{"compound": "CrB-type ZrSi", "system": "structure optimized with r2SCAN, axes chosen so that b > a > c", "method": "r²SCAN + spin-orbit coupling + Boltzmann transport with a constant mean free path", "remark": "the same calculation in r2SCAN missed its lab check; a component's sign depends on the scattering that is assumed", "normal Hall coefficient at 295 K (low field along a, negative for n-type conduction) [×10⁻¹⁰ m³/C]": -12.4, "ordinary Hall effect (OHE) coefficient in a weak b-axis magnetic field at 295 K (negative for electrons) [×10⁻¹⁰ m³/C]": -0.187, "low-field ordinary Hall coefficient RH at 295 K for B ∥ c [×10⁻¹⁰ m³/C]": -18.3, "295 K ordinary Hall coeff. (low field, avg. over directions, − for electrons, + for holes) [×10⁻¹⁰ m³/C]": -10.3}
{"compound": "reaction MoH(Cp)* → Mo(Cp)* + H* on Mo(321)", "method": "optB88-vdW//rev-vdW-DF2", "remark": "this method puts whole depositions too far uphill", "ΔE of reaction with adsorbates at infinite separation [eV]": -0.09}
{"compound": "otherwise H-passivated Si(001)-2×1 surface with rebonded SB steps", "system": "reaction GeH3C4H9(g) → GeH2C4H9* + H* (dissociative adsorption) at two neighbouring rebonded atoms at a step's foot (bare Si and bare Si), 4.73 nm² simulation cell", "method": "rev-vdW-DF2//r²SCAN+rVV10", "remark": "not checked against measurements", "adsorption energy before reaction (negative if bound) [eV]": -0.82, "E(product) − E(separated reactants) [eV]": -2.82}
{"compound": "wurtzite ZnO", "space_group": "P63mc", "system": "F on O's site next to a vacancy of Zn, in its lowest form at each charge", "method": "DD-r²SCAN", "remark": "not checked against measurements", "Ω_rel at q = 0 [Å^3]": 4.8, "strain derivative of the formation energy in charge state 0 under tensile biaxial strain in the (001) plane [meV/%]": -58, "strain derivative of the defect formation energy for uniaxial stress along [100] (tensile strain positive), charge state 0, minimum over defect orientations [meV/%]": -24, "strain derivative of the defect formation energy for uniaxial stress along [100] (tensile strain positive), charge state 0, maximum over defect orientations [meV/%]": -4}
{"compound": "Al(C2H5)2I* → Al(C2H5)I* + C2H5* on Al/Sc-terminated Al3Sc(111)", "method": "RPBE//rev-vdW-DF2", "energy of the activated complex relative to the reactant in the gas phase [eV]": 0.05}
{"compound": "cuprite Cu2O", "system": "silicon incorporated on the oxygen sublattice (Si_O)", "method": "DD-RSH-CAM", "remark": "this charge state isn't settled", "nearest-neighbor Si-Cu distance (charge state +1) [Å]": 2.22, "off-centre displacement of the Si atom at charge +1 [Å]": 1.13, "nearest-neighbor Si-Cu distance (charge state -1) [Å]": 2.19, "off-centre displacement of the Si atom at charge -1 [Å]": 0.55, "nearest-neighbor Si-Cu distance (charge state -2) [Å]": 2.21, "off-centre displacement of the Si atom at charge -2 [Å]": 0.34}
{"compound": "e + InH(NH3) → H + In(NH3)+ + 2e (dissociative ionization, gas phase)", "method": "CCSD(T)//ωB97X-D3(BJ)", "remark": "not checked against measurements", "thermodynamic threshold energy at 0 K [eV]": 7.48}
{"compound": "a 4-layer stack of MoS2 in AbA BcB CaC AcA stacking", "system": "sites lettered from the bottom, anions in capitals", "method": "DFT-LDA", "remark": "not checked against measurements", "interlayer distance between the facing atomic planes of layers 1 and 2 from the bottom [Å]": 2.891, "interlayer distance between the facing atomic planes of layers 2 and 3 from the bottom [Å]": 2.895, "interlayer distance between the facing atomic planes of layers 3 and 4 from the bottom [Å]": 2.926}
{"compound": "t-Hf0.25Zr0.75O2 (space group P42/nmc) with uncompensated vacancies on 1.56% of the O sublattice", "system": "relaxed lattice parameters and positions (zero stress), one Zr24Hf8O63 SQS, no configurational averaging", "method": "r²SCAN+rVV10", "cell volume normalised by the number of cation sites [Å^3]": 33.36}
{"compound": "the gas-phase ligand exchange SiF4 + Al(C2H5)3 → SiF3CH2CH3 + Al(C2H5)2F", "method": "transition-state theory with Eckart tunneling on ωB97M-V//ωB97X-D3(BJ)", "remark": "not checked against measurements", "log10 k_HPL at 100 °C (k in cm³/molecule/s)": -19.6, "log10 k_HPL at 200 °C (k in cm³/molecule/s)": -18.7, "log10 k_HPL at 300 °C (k in cm³/molecule/s)": -18.0, "log10 k_HPL at 400 °C (k in cm³/molecule/s)": -17.6}
{"compound": "rearranged form of fluorinated β-Ga2O3(010), with terminal F and bridging F, after replacing 2.2 O per nm² by 2 F each", "system": "in-plane supercell area: 1.37 nm2", "method": "HSE06//r²SCAN+rVV10", "remark": "a rebuilt layer, which a real surface needn't reach", "surface-modification-induced change in vacuum level relative to the electrostatic potential at the slab center [eV]": 0.25}
{"compound": "gas-phase reaction TaF4(NiPr2) → TaF4(NHiPr) + propene", "method": "r²SCAN-D4//PBE0-D3(BJ)", "remark": "not checked against measurements", "single-step barrier height in enthalpy at 298 K [kJ mol⁻¹]": 224.6}